Simulation summary

crystal, symmetry, functional, density [g/cm³], energy above the lowest-energy combination of other phases [meV atom⁻¹], cohesive energy Ec [eV atom⁻¹]
rhombohedral Hf2SnO5, R3m, r2SCAN+rVV10, 9.04, 207, 6.94
Cd6BeCoCr16S32, P3m1, DFT-r2SCAN, 4.11, 17, 3.95